threefold vacancy beside Sn in HfO2 at Δμ(O) = −2 eV
functional: VASP (PBEsol, Makov-Payne)
trap depth E_t for the first electron: 1.80 eV
first-electron relaxation energy: 1.35 eV
photoionization energy of the first trapped electron: 3.15 eV
E_b: 0.393 eV